First-principles data

MACE-MPA-0 (machine-learned potential) predicts that neutral P on the As site ($\mathrm{P_{As}}$) (next to 4 Ga) in Ga$_3$InP$_2$As$_2$ (No. 156) (supercell size: 32 atoms, reference: pure elements) has an energy of formation of -0.10 eV.
DFT (LDA) predicts that a neutral vacancy on the N sublattice ($\mathrm{V_{N}}$) (site 2 of 7) in AlIn$_2$Sc$_4$N$_7$ (No. 44) (supercell size: 28 atoms, reference: pure elements) (remark: doubtful: it includes the strain energy of another functional's geometry) has an energy of formation of 3.36 eV.